Computed values

Compound	Symmetry	Case	Functional	Remark	Result
Zr3Nb2MoN6	P3m1	-	MACE-MPA-0 (machine-learned potential)	-	elastic constant C44 84.00 GPa; Poisson's ratio (Hill average) 0.309; longitudinal speed of sound in a polycrystal 7.441 km/s; transverse speed of sound in a polycrystal 3.909 km/s; elastic Debye temperature 578.0 K
Mg4CdZnO6	Pm	-	HSE06	-	volume 15.3 Å³ per atom
MgFe2O3	C2/m	at 1.5 GPa	r2SCAN+rVV10	not the ground state	net moment 0.00 μB per atom
PbCdSn2S4	P2/m	-	LDA	-	shear modulus (Hill average) 30.80 GPa; Young's modulus (Hill average) 80.38 GPa; Poisson's ratio (Hill average) 0.305; longitudinal speed of sound in a polycrystal 4.175 km/s; transverse speed of sound in a polycrystal 2.211 km/s; elastic Debye temperature 260.3 K